CaNiIrGa2 (space group #119) by r2SCAN → field gradient Vzz (Ir) 2.80 ×10²¹ V/m², field gradient's asymmetry (Ir) 0.00, quadrupole coupling size (Ir) 55.3 MHz, highest NQR line (Ir) 27.7 MHz
CeAuCd (space group #189) by r2SCAN → field gradient Vzz (Cd) -0.82 ×10²¹ V/m², field gradient's asymmetry (Cd) 0.49
HgMn4PaS8 (space group #160) by r2SCAN → field gradient Vzz (Hg) -20.8 ×10²¹ V/m², field gradient's asymmetry (Hg) 0.00, quadrupole coupling size (Hg) 194 MHz, highest NQR line (Hg) 97.1 MHz
Ba5Pt2Au (space group #63) by r2SCAN → field gradient Vzz (Pt) 4.58 ×10²¹ V/m², field gradient's asymmetry (Pt) 0.01, field gradient Vzz (Au) -0.94 ×10²¹ V/m², field gradient's asymmetry (Au) 0.97, quadrupole coupling size (Au) 12.4 MHz, highest NQR line (Au) 7.09 MHz
IrCu6Zn10 (space group #162) by r2SCAN → field gradient Vzz (Ir) 9.12 ×10²¹ V/m², field gradient's asymmetry (Ir) 0.00, quadrupole coupling size (Ir) 180 MHz, highest NQR line (Ir) 90.0 MHz
Sr2PtAu3Ga4 (space group #115) by r2SCAN → field gradient Vzz (Pt) 10.7 ×10²¹ V/m², field gradient's asymmetry (Pt) 0.00
Y3Mg3Rh2Pt (space group #189) by r2SCAN → field gradient Vzz (Pt) 9.15 ×10²¹ V/m², field gradient's asymmetry (Pt) 0.00
Ag2AuZn (space group I4/mmm) by r2SCAN → field gradient Vzz (Au) 1.71 ×10²¹ V/m², field gradient's asymmetry (Au) 0.00, quadrupole coupling size (Au) 22.6 MHz, highest NQR line (Au) 11.3 MHz
AgAuIn2 (space group #38) by r2SCAN → field gradient Vzz (Au) 15.0 ×10²¹ V/m², field gradient's asymmetry (Au) 0.07, quadrupole coupling size (Au) 198 MHz, highest NQR line (Au) 99.0 MHz
BaAuCmSe3 (space group #63) by r2SCAN+rVV10 → field gradient Vzz (Au) -8.85 ×10²¹ V/m², field gradient's asymmetry (Au) 0.86
CaLaPtCu (space group #38) by r2SCAN → field gradient Vzz (Pt) 23.7 ×10²¹ V/m², field gradient's asymmetry (Pt) 0.62
IrAsTe (space group P21/c) by r2SCAN → field gradient Vzz (Ir) 6.96 ×10²¹ V/m², field gradient's asymmetry (Ir) 0.99, quadrupole coupling size (Ir) 137 MHz, highest NQR line (Ir) 79.2 MHz
VRh2Pt (space group #38) by r2SCAN → field gradient Vzz (Pt) 3.98 ×10²¹ V/m², field gradient's asymmetry (Pt) 0.59
Zr8Co3Au (space group #21) by r2SCAN → field gradient Vzz (Au) -8.02 ×10²¹ V/m², field gradient's asymmetry (Au) 0.98, quadrupole coupling size (Au) 106 MHz, highest NQR line (Au) 61.0 MHz
Ni2AuZn8 (space group #12) by r2SCAN → field gradient Vzz (Au) -10.2 ×10²¹ V/m², field gradient's asymmetry (Au) 0.05
Ca2Ir3O9 (space group #204) by r2SCAN → field gradient Vzz (Ir) 13.7 ×10²¹ V/m², field gradient's asymmetry (Ir) 0.35
SrIr3Zn2 (space group #191) by r2SCAN → field gradient Vzz (Ir) -23.5 ×10²¹ V/m², field gradient's asymmetry (Ir) 0.26
Ca2RhIrGe2 (space group #72) by r2SCAN → field gradient Vzz (Rh) -1.00 ×10²¹ V/m², field gradient's asymmetry (Rh) 0.46
PtSi (space group #129) by r2SCAN → field gradient Vzz (Pt) -13.4 ×10²¹ V/m², field gradient's asymmetry (Pt) 0.00
NaHg2AlF8 (space group #12) by r2SCAN → field gradient Vzz (Hg) -15.7 ×10²¹ V/m², field gradient's asymmetry (Hg) 0.14
SrMgPtGa2 (space group #44) by r2SCAN → field gradient Vzz (Pt) 18.2 ×10²¹ V/m², field gradient's asymmetry (Pt) 0.15
Hf2FeCo2IrAl2 (space group #115) by r2SCAN → field gradient Vzz (Ir) 4.66 ×10²¹ V/m², field gradient's asymmetry (Ir) 0.64, quadrupole coupling size (Ir) 91.9 MHz, highest NQR line (Ir) 49.0 MHz
Sr3TiIrO7 (space group #107) by r2SCAN → field gradient Vzz (Ir) -10.4 ×10²¹ V/m², field gradient's asymmetry (Ir) 0.00
Zr3NiPt2ZnAl2 (space group #38) by r2SCAN → field gradient Vzz (Pt) 40.2 ×10²¹ V/m², field gradient's asymmetry (Pt) 0.07